* In5PAs4 (I4/mmm): WC density of states within about 0.2 eV of the Fermi energy 0.553 states/eV per atom
* Nb (Cccm, orthorhombic), (001) surface, 14.4 Å film: HSE density of states within about 0.2 eV of the Fermi energy 0.969 states/eV per atom